{"formula": "monoclinic Cu2GeHgS2Se2", "sg": "C2, #5", "xc": "DFT (r2SCAN)", "remark": "the crystal is unstable", "ΔE for loss of solid elemental Se [eV per Se atom]": 0.14}
{"formula": "triclinic Se2TeTl", "sg": "P-1, #2", "xc": "r²SCAN+rVV10", "remark": "the crystal is unstable", "ΔE for loss of solid elemental Se [eV per Se atom]": -0.30}